MgZrAg, (110) thin film, about 12 Å thick (on the ordered crystal's own axes), with Au for the outermost Ag | PBEsol | work function: 4.0 eV
2H-Ag, (10-11) surface plane, 10.9 Å film | PBEsol | work function: 4.4 eV; vs expt.: Ag (Fm-3m): work function 4.52 eV
MgNbZn2 (space group P4/mmm), (110) surface plane, 8.3 Å film | LDA | work function: 4.2 eV
Zr3Pt2AuAl3 (space group P-62m), (10-10) surface plane, 5.9 Å film | r2SCAN | work function: 3.6 eV
PuSb (space group Fm-3m), (001) surface plane, 12.3 Å film | optPBE-vdW | work function: 4.4 eV
TaCrAlC (space group P-6m2), (11-20) surface, 7.4 Å film | PBEsol (remark: doubtful) | work function: 3.9 eV
Ta7Ir6 (space group R-3m), (10-11) surface plane, 13.4 Å film | vdW-DF3-opt1 | work function: 4.7 eV
NbF4 (space group I4/mmm), free-standing 2D crystal, 2 layers | rVV10 | work function: 5.4 eV
Fe2CoNi3 (space group P-3m1), (11-20) surface, 3.7 Å film | HSEsol (remark: doubtful: the cells may be in different spin or electronic states, so their differences needn't come from the stated change) | work function: 4.0 eV
Ru4CuAl5, (110) thin film, about 9 Å thick ({310} on the underlying cubic axes), with Ni for the outermost Ru | HSE06 | work function: 4.2 eV
Mg4Pt3 (space group R-3m), (0001) surface plane, 7.1 Å film | r2SCAN+SOC | work function: 3.2 eV
Sc2C (space group P-3m1), (10-10) surface plane, 5.7 Å film | MS-PBEl | work function: 2.6 eV
Sc2Ge (space group P4/nmm), (001) surface, 22.3 Å film | vdW-DF3-opt2 | work function: 3.4 eV
TiMo4S8Se2 (space group Cm), free-standing 2D crystal, 2 layers | rVV10 (remark: doubtful) | work function: 5.7 eV
Ba3Pd2Cu2 (space group C2/m), (010) surface plane, 8.7 Å film | HISS | work function: 2.4 eV
Ti5Pd (space group P4/mmm), (110) surface, 4.1 Å film | PBEsol | work function: 4.0 eV
TaNbSn (space group I4mm), (100) surface plane, 3.5 Å film | PBEsol | work function: 4.0 eV
ZrRhGa (space group P-62m), (10-10) surface plane, 6.2 Å film | vdW-DF2 | work function: 4.2 eV
CaPdBN (space group P4/nmm), (100) surface plane, 5.6 Å film | PBEsol | work function: 3.2 eV
Ti2InN (space group P63/mmc), (10-10) surface, 10.6 Å film | HSE06 | work function: 3.6 eV
La2RuPd (space group Fm-3m), (110) surface plane, 12.6 Å film | HSE06 | work function: 3.0 eV
CaNiIn2 (space group Cmcm), (001) surface plane, 3.8 Å film | HSE06 | work function: 3.5 eV
V2IrC (space group P63/mmc), (11-20) surface plane, 5.6 Å film | r2SCAN | work function: 4.3 eV
TiV (space group P4/nmm), (001) surface plane, 12.9 Å film | HISS | work function: 3.3 eV
CaCuAl (space group I4/mmm), (100) surface, 8.6 Å film | MS0 | work function: 3.3 eV
Ir2CoPt (space group P4mm), (110) surface, 3.8 Å film | r2SCAN (remark: doubtful) | work function: 5.4 eV
TiNbMoAl (space group P4mm), (110) surface plane, 6.9 Å film | r2SCAN | work function: 4.6 eV
NiVO4 (space group C2/m), (001) surface plane, 6.0 Å film | PBEsol | work function: 6.5 eV
Hf3TiBi4 (space group Pmmn), free-standing 2D crystal, 2 layers | HSE06+D3(BJ) | work function: 4.5 eV
Ti2SnN, (11-20) thin film, about 8 Å thick (on the ordered crystal's own axes), with Pb for the outermost Sn | PBEsol | work function: 3.6 eV
Ce2Pd2Pb (space group P4/mbm), (100) surface plane, 3.9 Å film | r2SCAN+SOC | work function: 3.2 eV
CoPt2 (space group I4/mmm), (110) surface plane, 9.6 Å film | PBEsol | work function: 5.4 eV